First-principles data

In2Ga2AlAs5 (space group R3m), (11-20) surface, 8.4 Å film by PET-MAD-S 1.6 (machine-learned potential) → surface energy σ 0.61 J/m^2